Task: estimate the HSE06 hybrid DFT result for a (110) slab of tetragonal zinc monoxide (space group I4cm) (13.5 Å film).
Answer: CBM depth below vacuum 3.95 eV
In the lab, ZnO (wurtzite, P63mc) shows an electron affinity of 4.57 eV (298 K).

Task: estimate the v2-sregTM result for a (010) slab of monoclinic CsHgBrI₂ (space group P2₁/m) (13.4 Å film).
Answer: CBM depth below vacuum 3.64 eV

Q: What does N12-SX give for a (100) slab of monoclinic IrSnSe (space group P2₁/c) (11.8 Å film)?
A: The CBM depth below vacuum is 3.60 eV.

Task: estimate the vdW-DF2 result for a (010) slab of orthorhombic CdZn₂Te₃ (space group Imm2) (13.2 Å film).
Answer: CBM depth below vacuum 4.33 eV

Q: What does MS0 give for a sheet of CaSn2O3 (space group Pnma) (2 layers)?
A: The CBM depth below vacuum is 3.05 eV.

Q: What does r2SCAN meta-GGA give for a (112̄0) slab of trigonal InAl₂NAs₂ (space group P3m1) (9.6 Å film)?
A: The CBM depth below vacuum is 4.52 eV.

Q: What does DFT-LDA give for a (110) thin film of magnesium difluoride (about 10 Å thick, with H for the outermost F)?
A: The CBM depth below vacuum is 2.53 eV.

Q: What does WC give for a (101̄1) slab of rhombohedral magnesium hafnate (space group R3̄) (8.7 Å film)?
A: The CBM depth below vacuum is 2.50 eV.

Q: What does HSE06 hybrid DFT give for a (010) slab of orthorhombic In₂Ga₃AsSb₄ (space group Imm2) (6.6 Å film)?
A: The CBM depth below vacuum is 4.42 eV.

Q: What does DFT-LDA give for a (010) slab of monoclinic Hf₂N₂O (space group P2₁/m) (5.1 Å film)?
A: The CBM depth below vacuum is 3.15 eV.

Q: What does vdW-DF2 give for a (112̄0) slab of rhombohedral B₄PAsSb₂ (space group R3m) (8.7 Å film)?
A: The CBM depth below vacuum is 4.84 eV.

Q: What does rVV10 give for a 2D form of rhombohedral ditin trioxide (space group R3̄) (1 layer)?
A: The CBM depth below vacuum is 2.92 eV.

Task: estimate the MGGAC result for a (001) film of TiSe2 (about 8 Å thick).
Answer: CBM depth below vacuum 5.72 eV

Q: What does r2SCAN+rVV10 give for a 2D form of monoclinic AsSe₂ (space group C2/m) (1 layer)?
A: The CBM depth below vacuum is 4.12 eV.

Task: estimate the HSE06 hybrid DFT result for a (001) slab of tetragonal Sr₅Se₄Te (space group I4/m) (6.3 Å film).
Answer: CBM depth below vacuum 1.87 eV

Task: estimate the HSE06 hybrid DFT result for a (001) slab of tetragonal IrIn₂O₆ (space group P4₂/mnm) (14.7 Å film) (remark: doubtful).
Answer: CBM depth below vacuum 4.79 eV

Q: What does GGA-PBEsol give for a (112̄0) slab of hexagonal lead monotelluride (space group P6₃/mmc) (13.5 Å film)?
A: The CBM depth below vacuum is 3.95 eV.
Measurements on PbTe (cubic, Fm-3m) find an electron affinity of 4.6 eV (298 K).

Q: What does HISS give for a (110) slab of orthorhombic Al₂NP (space group Pmc2₁) (9.0 Å film)?
A: The CBM depth below vacuum is 3.03 eV.

Task: estimate the vdW-DF2 result for a (112̄0) slab of rhombohedral BeCd₂ZnS₄ (space group R3m) (3.8 Å film).
Answer: CBM depth below vacuum 4.17 eV

Q: What does HSE03 give for a (010) slab of monoclinic AgCd₂GaSe₄ (space group Cm) (4.2 Å film)?
A: The CBM depth below vacuum is 3.61 eV.

Q: What does r2SCAN meta-GGA give for a (100) slab of orthorhombic MgHgTe₂ (space group Pmn2₁) (4.6 Å film)?
A: The CBM depth below vacuum is 3.40 eV.

Q: What does HSE06 hybrid DFT give for a (110) slab of monoclinic KCuH₂ (space group C2/m) (4.2 Å film)?
A: The CBM depth below vacuum is 1.41 eV.

Task: estimate the rVV10 result for a 2D form of orthorhombic ZrSnSe₄ (space group Cmc2₁) (2 layers).
Answer: CBM depth below vacuum 4.43 eV

Q: What does HLE17 give for the (100) surface of Ag2SiS3 (space group Cmc21) (17.1 Å film)?
A: The CBM depth below vacuum is 4.77 eV.

Task: estimate the DFT-LDA result for a (112̄0) slab of trigonal In₂Ga₂AsSb₃ (space group P3m1) (6.6 Å film).
Answer: CBM depth below vacuum 4.54 eV

Task: estimate the WC result for a (101) slab of tetragonal BaAl₂Te₄ (space group P4/nbm) (13.1 Å film).
Answer: CBM depth below vacuum 3.28 eV

Task: estimate the SCAN result for a (100) slab of tetragonal KHBr₂ (space group I4/mcm) (3.6 Å film).
Answer: CBM depth below vacuum 1.61 eV

Q: What does HSE06 hybrid DFT give for a neutral missing silicon atom (v_Si) (site 3 of 3) in a sheet of silicon monoarsenide (36-atom cell)?
A: The CBM depth below vacuum is 4.59 eV.

Q: What does r2SCAN meta-GGA give for a (112̄0) slab of trigonal HgBiAs (space group P3m1) (8.2 Å film)?
A: The CBM depth below vacuum is 3.65 eV.

Task: estimate the r2SCAN meta-GGA result for the (10-10) surface of LiRhSe2 (space group P-3m1) (13.0 Å film).
Answer: CBM depth below vacuum 5.07 eV

Task: estimate the r2SCAN+SOC result for a (100) slab of tetragonal Cs₂ZnSnTe₄ (space group I4̄2m) (9.0 Å film).
Answer: CBM depth below vacuum 3.64 eV

Q: What does HISS give for a (101̄0) thin film of triberyllium dinitride (about 7 Å thick, with Zn for the outermost Be)?
A: The CBM depth below vacuum is 2.00 eV.